Formula, Symmetry, System, Functional, Result
alpha-silicon nitride, -, "+2.4% [11-20] uniaxial strain, lateral dimensions fixed", PET-MAD-S 1.6 (machine-learned potential), strain energy 7.456 meV atom⁻¹; uniaxial stress (tension positive) 9.429 GPa
orthorhombic Ni5CoFe2, Pmmm, "-2.4% (100) biaxial strain, out-of-plane dimension fixed", MEAM (force field), strain energy 18.52 meV atom⁻¹; direction-averaged in-plane stress σip (positive for tension) -11.66 GPa